## LaBiO3 (lanthanum bismuth oxide) (P21/c)
DFT-r2SCAN results
heat of formation: -2.41 eV/atom

## Cr3MnAl2 intermetallic (P4mm)
DFT-r2SCAN results
heat of formation: -0.15 eV/atom

## Cl4ORe (P21/c)
r²SCAN+rVV10 results
heat of formation: -1.07 eV/atom

## VCuSb (vanadium copper antimonide) (I4/mmm)
DFT-r2SCAN results
heat of formation: -0.13 eV/atom

## Cs3Rb3Se4Te2 (P-62m)
r²SCAN+rVV10 results
heat of formation: -1.09 eV/atom

## Mg3IrZn2 (P2/m)
DFT-r2SCAN results
heat of formation: -0.23 eV/atom

## PdPtCuIn intermetallic (F-43m)
DFT-r2SCAN results
heat of formation: -0.41 eV/atom

## CsIn2AcBr6 (cesium indium actinium bromide) (R3)
r²SCAN+rVV10 results
heat of formation: -1.58 eV/atom